- Hg4PbCdSe2Te4 (C2, no. 5): MACE-MPA-0+D3(BJ) (machine-learned potential) (remark: doubtful: it relaxed to a cell whose proportions differ from the given one's by over 8%) lowest optical phonon frequency at Γ (imaginary shown as negative) 23.40 cm-1
- Al3NiTi2 (R-3m, no. 166): MACE-MPA-0 (machine-learned potential) bulk modulus B0 130 GPa
- Cu6GdLaCa (P6_3/mmc, no. 194): PET-OMat-S (machine-learned potential) shear sound speed (polycrystalline) 1.687 km/s, elastic-constant Debye temperature TD 209.2 K
- Ni8W (I4/mmm, no. 139): PET-OMat-S (machine-learned potential) ΔHf -0.1 eV per atom
- CoPt (P-3m1), on the lattice of CoNi: PBEsol net spin moment 0.9 Bohr magnetons per atom [expt.: unstrained CoPt (CuAu type, P4/mmm): saturation moment per atom = 1 μB (0 K, ordered state)]
- AsNS2F6 (C2/m, no. 12): rev-vdW-DF2 volume 16 Å³ per atom
- Pt3AgCa2 (R-3m, no. 166): HSE06 DOS within ~0.2 eV of EF 0.423 states/eV per atom
- SnTiS2Se2 (P-3m1, no. 164): rev-vdW-DF2 (remark: doubtful: the gap is so narrow that the bands may be crossed or inverted) theoretical bandgap 0.1 eV
- MnCdS2 (Cm, no. 8): LDA theoretical bandgap 1.0 eV [expt.: Mn0.5Cd0.5S (alloy): optical gap = 2.24 eV (powder, direct-gap plot, (αhν)^2, diffuse reflectance Tauc plot)]
- C10H10I2CdN6O2 (P-1, no. 2): DD-r²SCANH theoretical Eg (direct) 4.069 eV
- Al3Ga5P8 (Amm2, no. 38): r2SCAN ΔHf -0.6 eV per atom
- AgRu3Ti8 (P4/mmm, no. 123): PET-OMat-S (machine-learned potential) (remark: without LO-TO splitting) highest Γ-point phonon frequency 330 cm-1
- Ru2O3 (Cmcm, no. 63), using the Fe2O3 cell parameters: LDA DOS within ~0.2 eV of EF 0.860 states/eV per atom
- Au3Rb2CsSb2 (R-3m, no. 166): WC average electron effective mass 0.27 m₀
- HgCu2SiSeTe3 (Cm, no. 8), +3% isotropic strain within the (100) plane: PBEsol theoretical bandgap 0.0 eV
- NiCoMn5 (R3m, no. 160), +1% isotropic strain within the (0001) plane: PBEsol volume 10 Å³ per atom